Simulation summary

DFT (r2SCAN) run on CuAu-ordered GaAlAs2 in P-4m2, Li on Ga's site, an ordered alloy finished: closest lithium–arsenic distance, charge state -1 = 2.43 Å, distance of the Li atom from the lattice site, charge -1 = 0.02 Å, closest lithium–arsenic distance, charge state -2 = 2.43 Å, distance of the Li atom from the lattice site, charge -2 = 0.03 Å